Within PBEsol (partly with r²SCAN force constants) + T-matrix and Boltzmann transport, K_Si in 3C-SiC [F-43m] (q = +1, S = 2/2, without phonon–carrier scattering, n_def = 1×10²⁰ cm⁻³) (remark: the same calculation in r2SCAN missed its lab check on dopants that give free carriers; the defect's scattering is probably a little low; leaves out scattering by the defect's spin or reorientation; may not be converged in the phonon mesh) is found to have a lattice thermal conductivity κ_L at 200 K of 223 W/m·K, a lattice thermal conductivity κ_L at 400 K of 139 W/m·K and a lattice thermal conductivity κ_L at 600 K of 103 W/m·K.